Al(CH3CH(CH2)CH3)2* + RuCl2(CO)3* → Al(CH3CH(CH2)CH3)2Cl* + RuCl(CO)3* on the Al/Ru-terminated RuAl(110) surface | rev-vdW-DF2 (remark: the saddle has no imaginary mode on a rigid slab) | d(Ru–Cl) at the transition state for the bond being cleaved: 2.63 angstrom | TS Al···Cl distance (bond formation): 3.06 angstrom | net charge on the adsorbate at the saddle point (Bader partitioning): -1.68 e | ZPE(TS) − ZPE(reactant state): -0.03 eV